- GeSb2Se2Te2 (space group R-3m), arsenic dopant on a selenium site (As_Se), on 1 of 8 sublattice sites: GGA-PBEsol substitution energy 0.67 eV